Computed values

crystal; space group; method; E_f [eV atom⁻¹]
Pb2TiO4; Pnma, #62; HSE06; -1.9
Ti4NbIn3; I4/mmm, #139; r2SCAN; -0.2
Sc3RhSi3; Pnma, #62; r2SCAN; -1.0
SmCu4P2; P4_2/mnm, #136; r2SCAN; -0.6